Computed values

Within r2SCAN, a (100) film of Ru5Rh (about 12 Å thick ({10-11} on the underlying hexagonal axes)) is found to have a N(E) within ~0.2 eV of E$_F$ of 0.963 states/eV per atom.
Sn incorporated on the Bi sublattice in Bi$_2$Se$_3$ (space group R$\bar{3}$c, rhombohedral) (substituted fraction x = 1/12) was studied in HSE06 (remark: doubtful), where its total spin magnetic moment of the cell equals 0.500 Bohr magnetons and its max. atomic spin moment m$_s$ equals 0.106 Bohr magnetons.
Within HSE12, neutral antisite Te on the Se sublattice in a sheet of ZrSeTe (periodic cell with 48 atoms) is found to have a calculated maximum bandgap in the neighbourhood of the Fermi energy of 0.596 eV and a calculated HOMO-LUMO gap of 0.596 eV.
Within PBEsol, a (100)-oriented slab of SrPd$_2$Si$_2$ (≈8 Å thick, Pd → Cu substitution at the outermost Pd sites) is found to have a mean nearest-neighbour distance of 2.534 Å, a distance between the outermost atomic planes of 6.503 Å and a shortest interatomic distance between a substituted site and the remainder of the film of 2.330 Å.